compound & symmetry & expt. & functional & theoretical band gap [eV] \\
\hline
yttrium orthoscandate (YScO$_3$) & P6$_3$/mmc & YScO3 (phase not stated): band gap 5.8 eV (film, co-sputtered on Ge) & r2SCAN & 3.73 \\
double perovskite barium indium niobate & - & - & r2SCAN & 4.04 \\